First-principles data

TiN(111) where the next N layer is entirely NH, reaction N-H* + TiBr4 → N-TiBr3* + HBr (first ligand exchange), surface cell area 0.93 nm² by r2SCAN+rVV10 → product-state bond length of the newly formed Ti–N bond 2.11 Å